Calculations on the Σ = 19 (331)[1-10] symmetrical tilt boundary in CsCl-type RhAl with RPBE (remark: not checked against measurements) yield a GB energy of 1.444 J m-2.
With HSE06 ΔSCF on r²SCAN+rVV10 geometries, we obtain for an Al atom (bonded to 3 Cl, and to O of the surface) of intact adsorbed AlCl3 on hydroxylated α-Al2O3(0001) termination with 15.3 μ-OH/nm² (coverage 0.73 per nm²) (remark: its lab check passed, but had no case like this; its calibration, in a metal, may not carry over) a BE(Al 2p3/2) relative to E_vac of the surface prior to adsorption (single-line experimental calibration) of 79.57 eV.
With harmonic transition-state theory on rev-vdW-DF2, we obtain for the reaction Ti(CH3CH(CH3)OH)(CH3CH(CH3)O)(NH)* → Ti(CH3CH(CH3)O)(NH)* + CH3CH(CH3)OH* on N/Ti-terminated TiN(100) (remark: this method missed its lab check on barriers; a lower minimum than the products' lies just after the saddle) a base-10 logarithm of the per-site reverse rate constant in s⁻¹ at 300 °C and unit coverages of 11.6.
Calculations on cyclo[C(CH3)(SiH)CHCHCHCH]* → MeCp* + SiH* on Si-terminated PtSi(011) (b < a < c) with RPBE//rev-vdW-DF2 yield a forward activation barrier from the adsorbed reactant of 0.47 eV.
With HSE06 on r²SCAN+rVV10 geometries, we obtain for polar o-HfO2 with 3.12% of the cations replaced by Sr and 1.56% of the O sites left vacant as compensation ((111) film at +2% biaxial strain, one quasi-random Hf31SrO63 cell, uniform polarization reversal through the tetragonal structure) (remark: the tetragonal structure is no minimum here, so the path may pass by others) a calculated band gap (at the transition state) of 5.73 eV.
Calculations on Ti_{i} in baddeleyite-type hafnium oxide (net spin 1 μB at charge +1 and 0 μB at charge 0) with DD-r²SCAN (remark: the spin is unsure; the host also self-traps holes; such values missed their lab check) yield a vertical photoluminescence energy for hole capture at charge 0 of 4.65 eV and a vertical excitation energy from the VBM to the defect level, initial charge state +1 of 6.37 eV.
Calculations on the reaction BHOC(CH3)(CHC(CH3)(O))* → BOC(CH3)(CHC(CH3)(O))* + H* on Cu(111) with harmonic transition-state theory on optB88-vdW//rev-vdW-DF2 (remark: the same calculation in rev-vdW-DF2 missed its lab check on barriers) yield a 200 °C forward rate constant, log10(k/s⁻¹) of 9.6, a 300 °C forward rate constant, log10(k/s⁻¹) of 10.2, a 400 °C forward rate constant, log10(k/s⁻¹) of 10.7 and a base-10 logarithm of the per-site reverse rate constant in s⁻¹ at 300 °C and unit coverages of 10.1.
Calculations on CH3CCH(a) → CH3CC(a) + H(a) on the Ru(10-15) facet with optB88-vdW//rev-vdW-DF2 (remark: not checked against measurements) yield a surface reaction energy ΔE, each adsorbate in its own cell of -0.56 eV.